crystal; case; method; remark; result
clean TiN (100) facet; "MoO2Br2 adsorbed on a full inhibitor layer of acetic acid (bound by AcOH → C2H3O2* + ½ H2; 5.6 per nm²), less one molecule per cell,, 1.78 nm² cell"; optB88-vdW//r2SCAN+rVV10; not checked against measurements; molecular adsorption energy (negative if bound) -2.53 eV
H-passivated Si(110) with a single H bonded to every outermost Si atom; reaction Si-H* + Hf(MeCp)2Me(OMe) → Si-Hf(MeCp)2(OMe)* + CH4 (Hf(MeCp)2Me(OMe) = methoxo(methyl)bis(methylcyclopentadienyl)hafnium), 1.25 nm² cell; HSE06-D3(BJ)//r2SCAN+rVV10; not checked against measurements; "ΔE_rxn (separated reactants → adsorbed products) -0.90 eV; overall reaction energy, separated reactants to separated products -0.71 eV; reaction energy between isolated reactants and isolated products, surface annealed -0.93 eV; desorption energy of the gaseous by-product 0.19 eV"
Cu2O(100) with 5.6 bridging OH per nm² (a model of copper's native oxide); "bis(ethylcyclopentadienyl)ruthenium adsorbed on a full inhibitor layer of 3-hexyne (bound by hexyne + H* → C6H11*; 2.8 per nm²), less one molecule per cell,, 1.43 nm² cell"; transition-state theory on optB88-vdW//r2SCAN+rVV10; "not checked against measurements; with estimated vibrations"; "k_B T² d ln k_des/dT for molecular desorption at 250 °C 1.20 eV; log10 of the rate constant for non-dissociative desorption in s⁻¹ at 150 °C 3.9; log10 of the rate constant for non-dissociative desorption in s⁻¹ at 250 °C 6.6; log10 of the rate constant for non-dissociative desorption in s⁻¹ at 350 °C 8.5"
bare cubic TaN(100), distorted; "HfCl4 adsorbed on a full inhibitor layer of pyridine (bound by pyridine → C5H4N* + ½ H2; 5.2 per nm²), less one molecule per cell,, 1.54 nm² cell, gas at 10 Pa"; transition-state theory on rev-vdW-DF2//r2SCAN+rVV10; "not checked against measurements; its electronic state is in doubt; the ideal slab's distortion is peculiar to this cell; with estimated vibrations"; log10 θ_eq of the intact molecule at 250 °C, neglecting reactions 0.0
amorphous MoO3, OH coverage 4.1 nm⁻² (native MoOx model); "reaction BuPO3H2* → BuPO3H2 at a full inhibitor layer of butylphosphonic acid (bound by BuPO3H2 + OH* → PC4H10O3* + H2O; 3.4 per nm²), 1.46 nm² cell"; r2SCAN+rVV10; "this method missed its lab check on layers' densities and losses; one patch of a glass that a learned potential made"; reaction energy ΔE, products fully separated 2.48 eV
Mo (110), bare; "reaction HfCp2Me2 → HfC6H8* + C5H5* + CH3* (in which further bonds part too; HfCp2Me2 = bis(cyclopentadienyl)dimethylhafnium), 1.12 nm² cell, gas at 10 Pa"; transition-state theory on rev-vdW-DF2//r2SCAN+rVV10; "this method missed its lab check on sticking probabilities; a higher saddle may lie on the way; other bonds change too; the adsorbed molecule has a nearly broken bond; the saddle covers only part of the step; with estimated vibrations"; "Arrhenius activation energy of the reaction from the adsorbed state at 250 °C 0.06 eV; log k (base 10, k in s⁻¹) for the surface reaction from the adsorbed state at 250 °C 12.2"
disordered RuO2 layer on Ru(0001), with 3.8 OH per nm² (a model of ruthenium's native oxide); reaction O-H* + Ta(NMe2)5 → O-Ta(NMe2)4* + HNMe2 (Ta(NMe2)5 = pentakis(dimethylamido)tantalum), 1.57 nm² cell; r2SCAN+rVV10; "its electronic state is in doubt; one patch of a glass that a learned potential made"; length of the Ta-O bond created by the reaction, measured in the product 2.02 angstrom
bare Ru(0001); "reaction Rh(acac)3 → C15H20O6Rh* + H* (by C-H scission; Rh(acac)3 = tris(acetylacetonato)rhodium) at a full inhibitor layer of aniline (bound by aniline → C6H6N* + ½ H2; 1.9 per nm²), 1.57 nm² cell"; rev-vdW-DF2//r2SCAN+rVV10; not checked against measurements; "transition-state energy relative to the separated reactants -0.04 eV; transition-state energy relative to the adsorbed state 0.78 eV; transition-state destabilization by the inhibitor (positive if raised), inhibited minus uninhibited surface at their respective best sites 2.60 eV; ΔE_rxn (separated reactants → adsorbed products) -0.77 eV"
a-HfO2 with 6.7 F/nm²; reaction HfCl4 → HfCl3* + Cl*, 1.19 nm² cell, gas at 10 Pa; transition-state theory on rev-vdW-DF2//r2SCAN+rVV10; "this method missed its lab check on sticking probabilities; a lower path may exist; an unconfirmed saddle; includes a rearrangement of the surface; one patch of a glass that a learned potential made; the product can fall back, so it assumes a further step that takes 1 s; the saddle may be that of another motion; the slab has a lower form; with estimated vibrations"; "lg(r_net / s⁻¹) per site, competing pathways excluded, T = 150 °C 0.1; lg(r_net / s⁻¹) per site, competing pathways excluded, T = 250 °C -0.9; lg(r_net / s⁻¹) per site, competing pathways excluded, T = 350 °C -2.9; lg(r_net / s⁻¹) per site, competing pathways excluded, T = 450 °C -4.4"
Co native oxide surface model: wurtzite CoO(0001), 5.7 OH/nm², all bridging; reaction O-H* + Mo(PhEt)2 → O-Mo(PhEt)(PhEt·H)* (Mo(PhEt)2 = bis(ethylbenzene)molybdenum), 1.40 nm² cell; r2SCAN+rVV10; -; "length of the H-C bond created by the reaction, measured in the product 1.12 angstrom; length of the Mo-O bond created by the reaction, measured in the product 1.97 angstrom"
amorphous WO3 with 4.1 OH per nm² (a model of tungsten's native oxide); "reaction MoCl5 → MoCl4* + Cl* at a full inhibitor layer of butylphosphonic acid (bound by BuPO3H2 + OH* → PC4H10O3* + H2O; 1.4 per nm²), 1.46 nm² cell, gas at 10 Pa"; transition-state theory on r2SCAN+rVV10; "not checked against measurements; from a constrained structure, not a true saddle; one patch of a glass that a learned potential made; the top may be a constrained point on the way into the layer; with estimated vibrations"; log k (base 10, k in s⁻¹) for the surface reaction from the adsorbed state at 400 °C 8.5
a-SiO2 slab with 4.1 surface OH per nm²; "tricarbonyl(trimethylenemethane)ruthenium adsorbed on a full inhibitor layer of phenylphosphonic acid (bound by PhPO3H2 + OH* → PC6H6O3* + H2O; 3.4 per nm²), less one molecule per cell,, 1.45 nm² cell"; ωB97M-V//r2SCAN+rVV10; "not checked against measurements; one patch of a glass that a learned potential made; the slab has a lower form"; molecular adsorption energy (negative if bound) -0.88 eV
amorphous Si3N4 with 4.3 NH2 and 4.3 NH per nm²; reaction Ir(MeCp)(chd) → Ir(MeCp)* + chd (Ir(MeCp)(chd) = (1,3-cyclohexadiene)(methylcyclopentadienyl)iridium), 1.16 nm² cell, gas at 10 Pa; transition-state theory on r2SCAN+rVV10; "this method missed its lab check on sticking probabilities; a higher saddle may lie on the way; a lower path may exist; its edge-sharing tetrahedra may be unusually reactive; one patch of a glass that a learned potential made; the saddle covers only part of the step; the slab has a lower form; with estimated vibrations"; "lg(r_net / s⁻¹) per site, competing pathways excluded, T = 150 °C -29.2; lg(r_net / s⁻¹) per site, competing pathways excluded, T = 250 °C -24.1; lg(r_net / s⁻¹) per site, competing pathways excluded, T = 350 °C -20.6; lg(r_net / s⁻¹) per site, competing pathways excluded, T = 450 °C -18.0"
W (110), bare; "reaction C4H4N* + H2 → pyrrole + H* at a full inhibitor layer of pyrrole (bound by pyrrole → C4H4N* + ½ H2; 4.7 per nm²), 1.48 nm² cell, gas at 10 Pa"; transition-state theory on rev-vdW-DF2//r2SCAN+rVV10; r2SCAN+rVV10 missed its lab check on layers' densities and losses; "Arrhenius activation energy for product desorption into the gas phase at 250 °C 1.20 eV; lg(k_des/s⁻¹) for gaseous product desorption, T = 250 °C 7.4"
bare tetragonal W2N(001), of the β-Mo2N type; "MoO2Cl2 adsorbed on a full inhibitor layer of (dimethylamino)trimethylsilane (bound by SiMe3(NMe2) → SiC5H14N* + ½ H2; 2.0 per nm²), less one molecule per cell,, 1.46 nm² cell"; r2SCAN+rVV10; "a better pose may have been missed; its electronic state is in doubt; the slab has a lower form"; "d(Cl_ads–W_surf), shortest 2.47 angstrom; d(O_ads–W_surf), shortest 1.90 angstrom; height of the precursor's Mo relative to the undisturbed layer's topmost non-H atom -2.8 angstrom; sum of the Bader net atomic charges over the adsorbed molecule -1.75 e"
Cu (110), bare; "tricarbonyl(trimethylenemethane)ruthenium adsorbed on a full inhibitor layer of (dimethylamino)trimethylsilane (bound by SiMe3(NMe2) → SiC5H14N* + ½ H2; 1.9 per nm²), 1.08 nm² cell"; transition-state theory on r2SCAN+rVV10; "not checked against measurements; with estimated vibrations"; "k_B T² d ln k_des/dT for molecular desorption at 250 °C 0.53 eV; log10 of the pre-exponential for desorption of the adsorbed molecule without reaction, in s⁻¹, at 250 °C 17.6; log10 of the rate constant for non-dissociative desorption in s⁻¹ at 150 °C 11.2; log10 of the rate constant for non-dissociative desorption in s⁻¹ at 250 °C 12.4"
amorphous Al2O3 with 7.2 OH per nm²; "MoCl5 adsorbed on a full inhibitor layer of benzoic acid (bound by PhCOOH + OH* → C7H5O2* + H2O; 4.5 per nm²), less one molecule per cell,, 1.11 nm² cell"; r2SCAN+rVV10; "one patch of a glass that a learned potential made; the slab has a lower form"; "shortest distance from the molecule's Cl to an inhibitor's C 3.22 angstrom; height of the precursor's Mo relative to the undisturbed layer's topmost non-H atom 0.7 angstrom; sum of the Bader net atomic charges over the adsorbed molecule -0.08 e"
Rh (111), bare; "reaction Ru(tmm)(CO)3 → C7H5O3Ru* + H* (by C-H scission; Ru(tmm)(CO)3 = tricarbonyl(trimethylenemethane)ruthenium) at a full inhibitor layer of (dimethylamino)trimethylsilane (bound by SiMe3(NMe2) → SiC5H14N* + ½ H2; 2.0 per nm²), less one molecule per cell,, 0.99 nm² cell"; optB88-vdW//r2SCAN+rVV10; "not checked against measurements; crowded by its periodic images; its electronic state is in doubt; r2SCAN+rVV10's magnetism here may be an artefact"; transition-state energy relative to the adsorbed state 0.49 eV
hexagonal-phase La2O3(0001) hydroxylated to 10.0 OH groups/nm²; "reaction MoCl5 → MoCl4* + Cl* at a full inhibitor layer of aniline (bound by aniline + OH* → C6H6N* + H2O; 3.3 per nm²), 1.20 nm² cell"; rev-vdW-DF2//r2SCAN+rVV10; "not checked against measurements; a higher saddle may lie on the way; an unconfirmed saddle; other bonds change too; the adsorbed precursor is ionized, so this holds only at about one per cell; the inhibitors move aside, over an unknown barrier; the slab has a lower form; the surface has many forms, and lower ones may exist"; transition-state energy relative to the adsorbed state 0.89 eV
Si0.5Ge0.5(100):OH,H with OH on Si and H on Ge in each dimer, alternating sides along the row; "HfCl4 adsorbed on a full inhibitor layer of (dimethylamino)trimethylsilane (bound by SiMe3(NMe2) + H* → SiC3H9* + C2H7N; 3.3 per nm²), 1.22 nm² cell"; r2SCAN+rVV10; "not checked against measurements; one random arrangement of the alloy"; molecular adsorption energy (negative if bound) -0.36 eV
clean NiSi(010) facet (space group No. 62 in the Pnma setting, shortest lattice vector b); Mo(CO)6 adsorbed, 1.13 nm² cell, gas at 10 Pa; transition-state theory on rev-vdW-DF2//r2SCAN+rVV10; "not checked against measurements; the slab has a lower form"; log10 θ_eq of the intact molecule at 250 °C, neglecting reactions -5.2
hydroxylated monoclinic ZrO2(-111), with 4.5 bridging OH per nm², carrying the product of O-H* + Mo(NMe2)4 → O-Mo(NMe2)3* + HNMe2; reaction Mo(NMe2)3* + H2 → MoH(NMe2)2* + HNMe2 (with further changes of bonds), 1.33 nm² cell, gas at 10 Pa; transition-state theory on optB88-vdW//r2SCAN+rVV10; "not checked against measurements; a barrierless path may exist; a bond of the adsorbed molecule is much longer than in the gas; a structure isn't fully relaxed; includes a rearrangement of the surface; other bonds change too; the precursor's own reaction is doubtful"; "lg(r_net / s⁻¹) per site, competing pathways excluded, T = 150 °C -8.8; lg(r_net / s⁻¹) per site, competing pathways excluded, T = 250 °C -6.7; lg(r_net / s⁻¹) per site, competing pathways excluded, T = 350 °C -5.3; lg(r_net / s⁻¹) per site, competing pathways excluded, T = 450 °C -4.2"
amorphous Ta2O5 (4.7 OH per nm²) after chemisorption of MoO2(acac)2 as O-MoO2(acac)* at O-H* sites with release of acetylacetone (Hacac); reaction MoO2(acac)* + H2 → MoHO(OH)(acac)*, 1.27 nm² cell, gas at 10 Pa; transition-state theory on r2SCAN+rVV10; "not checked against measurements; one patch of a glass that a learned potential made; the precursor's own reaction is doubtful; the reference surface relaxed to a lower form; the slab has a lower form; with estimated vibrations"; "log₁₀ of the Arrhenius prefactor for the surface reaction starting from the adsorbed state, in s⁻¹, at 250 °C 11.2; log k (base 10, k in s⁻¹) for the surface reaction from the adsorbed state at 250 °C -4.0"